Calculated properties

Q: What does r²SCAN+rVV10 give for monoclinic AgMgGaTe3 [No. 8]?
A: The K0 is 44 GPa.

Task: estimate the r²SCAN result for NaMg4Ga [Pmma].
Answer: second-largest principal plasma energy ħω_p as a fraction of the largest 0.84, integrated solar absorptance A_sol of an optically flat surface 29 %, luminous transmittance in daylight (10 nm film) 19 %, localized surface plasmon resonance quality factor −ε1/ε2 at 300 nm 2.54, optical reflectivity at a wavelength of 300 nm 78 % and polarised reflectance contrast ΔR at 300 nm 9 points

Task: estimate the r²SCAN result for Cu3Au-type MnNi3.
Answer: net magnetic moment μ 1.39 μ_B/atom
In experiments on it, the saturation moment per atom is 1.1 μB (Cu3Au type, 0 K, ordered).

Task: estimate the r²SCAN with independent particles and HSE06's gap, at 589 nm result for MgGe2O5 [Pbam].
Answer: optical birefringence at λ = 589 nm (provided ħω is below the direct bandgap) 0.043 and refractive index n at 589 nm (below the direct band gap) 1.84